Computed values

| Compound | Symmetry | Functional | Result |
|---|---|---|---|
| IrLa4SeTe2 | P2/m, no. 10 | r2SCAN+rVV10 | 5s-projected electron count per Te site in the occupied bands 1.6; centre of gravity of the occupied Te 5s states with respect to the Fermi energy -11.72 eV; 5p-projected electron count per Te site in the occupied bands 4.4; centre of gravity of the occupied Te 5p states with respect to the Fermi energy -3.41 eV; 4p-projected electron count per Se site in the occupied bands 4.5; centre of gravity of the occupied Se 4p states with respect to the Fermi energy -4.19 eV |
| H12LiRh3Sr4 | Im-3m, no. 229 | r2SCAN meta-GGA | E_form -0.61 eV atom⁻¹ |
| Hf4IrPt3 | Pmm2, no. 25 | r2SCAN meta-GGA | 5d-projected electron count per Hf site in the occupied bands 2.9; centre of gravity of the occupied Hf 5d states with respect to the Fermi energy -2.93 eV; 5d-projected electron count per Ir site in the occupied bands 8.0; centre of gravity of the occupied Ir 5d states with respect to the Fermi energy -3.09 eV; 5d-projected electron count per Pt site in the occupied bands 8.8; centre of gravity of the occupied Pt 5d states with respect to the Fermi energy -4.13 eV |
| HfPd2Pt | I4/mmm, no. 139 | r2SCAN meta-GGA | E_form -0.91 eV atom⁻¹ |
| AsF8I | C2/c, no. 15 | r2SCAN+rVV10 | electric field gradient V_zz at As 9.75 ×10²¹ V/m²; arsenic electric field gradient (EFG) asymmetry parameter 0.24; magnitude of C_Q(As) 73.3 MHz; highest As NQR frequency 37.0 MHz; electric field gradient V_zz at I -226 ×10²¹ V/m²; iodine electric field gradient (EFG) asymmetry parameter 0.17 |
| VRh3 | Pm-3m | r2SCAN meta-GGA | real part ε_1 of the complex permittivity for 633 nm light -7.5; ε″(633 nm) 76 |
| YSc2Ni4Si4 | Immm | r2SCAN meta-GGA | modulus of elasticity in shear 101 GPa; modulus of elasticity in tension 245 GPa; Poisson's ratio 0.22; crystal density 5.43 g cm⁻³; bulk modulus −V(∂P/∂V) 145 GPa; universal elastic anisotropy index 0.09 |
| CsMgMnCl6 | C2 | r2SCAN+U+rVV10 | saturation magnetization 0.17 T |
| AgCrRb2Se4 | Fddd, no. 70 | r2SCAN+rVV10 | 4p-projected electron count per Se site in the occupied bands 4.7; centre of gravity of the occupied Se 4p states with respect to the Fermi energy -2.30 eV |
| Mg2Pt3Zn | P-3m1, no. 164 | r2SCAN meta-GGA | DOS at E_F with SOC 0.54 per eV per atom; E_coh (SOC) 4.13 eV atom⁻¹ |
| C8H14N4O4S2Zn | C2/c | r2SCAN+rVV10 | E_form -0.42 eV atom⁻¹ |
| Al2Fr2O7Sb2 | P-3m1, no. 164 | r2SCAN shifted to the HSE06 gap | energy at which direct absorption first reaches 1 per micrometre 4.84 eV; calculated absorption threshold measured from the band-gap energy 0.08 eV; energy at which direct absorption first reaches 10 per micrometre 4.93 eV; 589 nm absorption coefficient due to k-conserving transitions 0.00 per μm; ideal solar cell efficiency for a 0.5 μm thick absorber with direct absorption only 0.0 % |
| Ba3Zn2Bi4 | C2/m | r2SCAN+rVV10 | avg. Bader charge (Ba) 1.24 e; avg. Bader charge (Zn) 0.06 e; avg. Bader charge (Bi) -0.96 e |
| Na3Ag3P2 | R-3m | r2SCAN+SOC | valence-band spin splitting 0.00 meV; valence-band spin-splitting coefficient α 0.00 eV Å; spin splitting Δ_CB 0.00 meV; conduction band spin splitting parameter α_c 0.00 eV Å |
| ZrPdIn | P63/mmc | r2SCAN meta-GGA | free-carrier plasma energy without interband screening 5.01 eV; minimum unscreened plasma energy over polarizations 3.00 eV; energy of the lowest-lying plasmon 12.85 eV; Q_LSP (−ε′/ε″) at 633 nm 0.16; solar absorptance at zero transmittance 41 %; VLT (10 nm film) 26 % |
| BaAg2In10 | Fmmm | r2SCAN meta-GGA | absorptive part of the interband relative permittivity at 0.5 eV 137; absorptive part of the interband relative permittivity at 0.75 eV 87; absorptive part of the interband relative permittivity at 1 eV 74; absorptive part of the interband relative permittivity at 1.25 eV 57; absorptive part of the interband relative permittivity at 1.5 eV 44; absorptive part of the interband relative permittivity at 2 eV 25 |